Calculated properties

Within PBEsol, the V_Hf⁰ defect (site 3 of 3) in Hf5NbC6 (space group P-3m1) (48-atom cell) is found to have a near-Fermi-level density of states (DOS, window half-width ≈ 0.4 eV) of 0.226 states/eV per atom.
Within PW91, the ScAu2 (100) surface (space group I4/mmm) (8.8 Å film) is found to have a WF of 3.98 eV.
Within r²SCAN, MgTiN2 (space group Pnma) (remark: doubtful: it includes the strain energy of another functional's geometry) is found to have a formation energy from the elements of -1.56 eV per atom.
A sheet of Bi2Sb4Se3Te6 (space group C2/m) (2 layers) was studied in PBEsol+D3(BJ), where its ionization energy equals 4.77 eV.